Computed values

| Formula | Case | Method | Remark | Bond distance R(Al–Br) [Å] | Smallest r(Al–O) to a substrate atom [Å] | Longest adsorbate–surface Al–O bond [Å] | Height h above the top non-H atom of the adsorbate-free slab [Å] |
|---|---|---|---|---|---|---|---|
| amorphous SiO2 with 4.1 OH per nm² | Al atom (in AlBr; bonded to Br, and to 3 O of the surface) of the adsorbed product of the step O-H* + O-AlBr2* → (O)2AlBr* + HBr (earlier: AlBr3 monomer binds at O-H and loses Br as HBr), coverage 0.69 per nm² | r2SCAN+rVV10 | one small patch, and a learned potential made the glass; the surface is metastable, as it has a lower form; the product may have lower forms | 2.27 | 1.73 | 1.98 | -0.3 |